[HSE06] Ti on Mo's site in free-standing monolayer MoS2 (2H) under 2% biaxial compression (remark: such values missed their lab check): (-/2-) level relative to the valence band maximum = 1.82 eV, (-/2-) level's depth below the conduction band minimum = 0.68 eV, vacuum-aligned ε(-1/-2) = -4.46 eV
[HISS] α-quartz silicon(IV) oxide in P3221, complex formed by interstitial copper and silicon-site boron, total magnetic moment 1 μB for q = +1 and 0 μB for q = 0 (remark: this method missed its lab check): (+/0) level relative to the valence band maximum = 3.33 eV, (+/0) level's depth below the conduction band minimum = 5.64 eV
[HSE06] rhombohedral barium metatitanate, titanium-site erbium (remark: the host's gap is unsure; not checked against measurements; 4f levels left out): (+/-) level relative to the valence band maximum = 0.74 eV, (+/-) level's depth below the conduction band minimum = 3.42 eV
[r²SCAN with HSE06 band edges] polar orthorhombic zirconium(IV) oxide, zirconium-site barium (remark: the host's gap may be too narrow; the carriers probably lie mostly on the host's atoms): (0/2-) level relative to the valence band maximum = 1.49 eV, (0/2-) level's depth below the conduction band minimum = 4.00 eV
[r2SCAN] corundum (aluminum(III) oxide), aluminum-site niobium, total magnetic moment 0 μB for q = +2 and 1 μB for q = +1 (remark: this method missed its lab check): (2+/+) level relative to the valence band maximum = 2.93 eV, (2+/+) level's depth below the conduction band minimum = 4.22 eV
[HSE06] C-type yttrium sesquioxide, complex formed by yttrium-site hafnium and oxygen-site fluorine, most stable geometry for each charge state (remark: the pair may not be bound; its two charges lie on unlike sites or axes; not checked against measurements): (2+/0) level relative to the valence band maximum = 4.66 eV, ∂(ε(+2/0) − E_VBM)/∂P = 8 meV/GPa, pressure dependence of the (+2/0) level depth below EC, d(EC − ET)/dP = 21 meV/GPa
[DD-RSH-CAM] orthorhombic diantimony triselenide in Pnma, interstitial molybdenum (remark: a lower state may be missing; less sure for a partly filled d or f shell; a charge may not be stable; this method missed its lab check): (2-/3-) level relative to the valence band maximum = 1.31 eV, (2-/3-) level's depth below the conduction band minimum = 0.06 eV, (3-/4-) level relative to the valence band maximum = 1.31 eV, (3-/4-) level's depth below the conduction band minimum = 0.06 eV
[r2SCAN] cadmium(II) telluride, tellurium-site fluorine, most stable geometry for each charge state (remark: not checked against measurements): (+/-) level relative to the valence band maximum = 1.07 eV, ∂(ε(+1/-1) − E_VBM)/∂P = -133 meV/GPa, pressure dependence of the (+1/-1) level depth below EC, d(EC − ET)/dP = 213 meV/GPa